Q: What does r2SCAN+SOC give for the (100) CoNiCu surface (space group P4/nmm, No. 129) (3.7 Å film)?
A: The electronic DOS in a window of about ±0.2 eV centered on the Fermi energy is 0.770 states/eV per atom, the maximum atom-resolved spin moment is 2.060 μB and the maximum on-site orbital magnetic moment (absolute value) is 0.098 μB.

Task: estimate the HLE17 result for TiV3O8 (space group C222).
Answer: magnetization M 0.25 Bohr magnetons per atom